- rock-salt calcium monoselenide (Fm-3m): SevenNet-0 (machine-learned potential) ΔH_f -2.03 eV atom⁻¹; vs expt.: formation enthalpy -88 kcal/mol (298 K)
- orthorhombic Ni5PtSi3 (Amm2): DFT-PBEsol crystallographic density D_x 9.157 g/cc, nearest-neighbor distance averaged over all atoms 2.290 angstrom, unit-cell edge length a 3.016 angstrom, b-axis lattice constant 10.82 angstrom, unit cell dimension c 6.366 angstrom, average nearest-neighbor distance around Pt (CN = 4) 2.375 angstrom
- triclinic In2Ga4P2SbAs3 (P1): PET-OMAD-S (machine-learned potential) polycrystalline longitudinal sound velocity 4.450 km s⁻¹, transverse elastic wave velocity in the polycrystal 2.471 km s⁻¹, Debye temperature derived from elastic moduli 282.4 K
- InGaPAs (I212121): DFT-PBE crystallographic density D_x 4.838 g/cc, nearest-neighbor distance averaged over all atoms 2.475 angstrom, unit-cell edge length a 5.853 angstrom, b-axis lattice constant 5.857 angstrom, unit cell dimension c 11.63 angstrom, average nearest-neighbor distance around In (CN = 4) 2.620 angstrom
- Ga2In3As5 (R3m), (11-20) surface, 6.3 Å film: DFT-r2SCAN nearest-neighbor distance averaged over all atoms 2.517 angstrom, film thickness measured between the outermost atomic centers 4.857 angstrom, minimum atomic pair distance r_min 2.419 angstrom
- tetragonal hafnium dioxide (P42/nmc), N_O defect, under +1% of biaxial strain in the (001) plane, 6.25% N: HSE06@PBE calculated widest gap in the density of states around E_F 3.320 eV, calculated highest occupied to lowest unoccupied eigenvalue gap 1.752 eV, total spin moment per cell 1 Bohr magnetons, maximum local spin moment 0.228 Bohr magnetons; vs expt.: undoped HfO2 (phase not stated): band gap 5.65 eV (300 K)
- trigonal ordered Ge0.75Si0.25 (P3m1), neutral V_Si defect, 36-atom cell: DFT (LDA) (remark: doubtful) total spin moment per cell 0.200 Bohr magnetons, maximum local spin moment 0.041 Bohr magnetons
- cubic ordered SrSe0.75S0.25 (Pm-3m), neutral S_Se defect, 32-atom cell, from the pure elements: DFT-PBEsol (remark: doubtful: it includes the strain energy of another functional's geometry) E_f -0.19 eV
- monoclinic ordered Mg0.5Cd0.25Zn0.25O (Pm), Cu_Zn defect, 1 in 4: PW91 calculated highest occupied to lowest unoccupied eigenvalue gap 0.186 eV
- Heusler VMn2Al (Fm-3m), Ga_Al defect, 25% Ga: PW91 (remark: doubtful) DOS within ~0.4 eV of E_F 0.720 states/eV per atom, total spin moment per cell 7.796 Bohr magnetons, maximum local spin moment 1.276 Bohr magnetons
- rhombohedral germanium monotelluride, (11-20) facet, 16.9 Å film: DFT-PBEsol calculated energy band gap 0.67 eV; vs expt.: bulk GeTe (R3m): optical gap 0.8 eV (crystalline, approximate absorption edge, probably Burstein-shifted above the true gap)
- BaCr2As2 (I4/mmm), (101) surface, 11.8 Å film: DFT-PBEsol (remark: not the ground state; doubtful: it includes the strain energy of another functional's geometry) γ_surf 1.03 J/m^2
- tetragonal ZGP (P-4m2), neutral P_Zn defect, 32-atom cell: DFT-PBEsol average displacement of first-nearest-neighbor atoms away from the defect site -0.067 angstrom, maximum atomic displacement in the host lattice 0.083 angstrom
- monoclinic ordered Sc0.5Al0.5N (C2/m), (0 1 0) facet, 7.6 Å film: BLYP CBM depth below vacuum 2.60 eV
- merenskyite (palladium ditelluride), (10-10) facet, 10.5 Å film: r2SCAN+rVV10 electron work function 4.99 eV
- mikasaite (Fe2S3O12), Al_Fe defect (site 2 of 2), 1 in 4: DFT-PBEsol unit-cell edge length a 8.203 angstrom, unit cell dimension c 22.17 angstrom, average bond length at the dopant site (6 nearest neighbors) 1.890 angstrom, per-atom volume change ΔV/V_0 -2.809 %